Simulation summary

compound, symmetry, case, method, stiffness of the softest long-wavelength acoustic mode at a tensile strain of 10% [GPa], stiffness of the softest long-wavelength acoustic mode at a tensile strain of 12.5% [GPa]
tungsten carbide (WC), P-6m2, "WC-type, uniaxial tension along [2-1-13], other stress components relaxed", DFT-r2SCAN, 142.8, 48.8